First-principles data

- β-LiAl (space group Fd-3m), +2% uniaxial strain along [110], other dimensions held: LDA mean density of states in a window of roughly ±0.2 eV centred on E_F 0.173 states/eV per atom, Fermi velocity averaged over the Fermi surface 5.617 10⁵ m/s, strain energy per atom 2.231 meV per atom, uniaxial stress (+ tensile, − compressive) 2.285 GPa
- 4H-Ag (space group P63/mmc), -1.5% biaxial strain in the (0001) plane: r2SCAN mean density of states in a window of roughly ±0.2 eV centred on E_F 0.258 states/eV per atom, Fermi velocity averaged over the Fermi surface 14.56 10⁵ m/s, Drude ħω_p (rms average over x, y and z) 9.302 eV, unscreened plasma energy in the basal plane 9.359 eV, Drude plasma energy ħω_p along the c axis 9.187 eV, product of resistivity and electron mean free path, averaged over directions 8.397 10⁻¹⁶ Ω m²; vs lab value: unstrained Ag (Fm-3m): plasma energy 8.88 eV (Drude fit to reflectance), plasma energy 8.81 eV, plasma energy 9.2 eV (Drude fit with constant interband permittivity)
- Ge2 Si2 V1 W1 (space group P4/mmm): PBE+SOC mean density of states in a window of roughly ±0.2 eV centred on E_F 0.320 states/eV per atom
- Al (space group Fm-3m): LDA mean density of states in a window of roughly ±0.2 eV centred on E_F 0.386 states/eV per atom, Fermi velocity averaged over the Fermi surface 15.01 10⁵ m/s
- Ge2 Na1 (space group P3̄m1), lattice fixed to that of SrGe₂: LDA mean density of states in a window of roughly ±0.2 eV centred on E_F 0.458 states/eV per atom, Fermi velocity averaged over the Fermi surface 5.151 10⁵ m/s
- PtCu2 (space group I4/mmm): LDA mean density of states in a window of roughly ±0.2 eV centred on E_F 0.363 states/eV per atom, Fermi velocity averaged over the Fermi surface 8.013 10⁵ m/s
- CsCl-type MgPd (space group Pm3̄m), ε_biax = +1% in the (001) plane: PBEsol mean density of states in a window of roughly ±0.2 eV centred on E_F 0.368 states/eV per atom, Drude ħω_p (rms average over x, y and z) 7.369 eV, unscreened plasma energy in the basal plane 7.988 eV, Drude plasma energy ħω_p along the c axis 5.942 eV, product of resistivity and electron mean free path, averaged over directions 9.332 10⁻¹⁶ Ω m², in-plane ρ_0 × λ (⊥ c) 7.941 10⁻¹⁶ Ω m²
- tetragonal lanthanum dicarbide, ε_biax = +1.2% in the (001) plane: LDA mean density of states in a window of roughly ±0.2 eV centred on E_F 0.335 states/eV per atom, Fermi velocity averaged over the Fermi surface 7.387 10⁵ m/s, strain energy per atom 2.547 meV per atom, half-trace of the in-plane stress tensor (compression negative) 2.832 GPa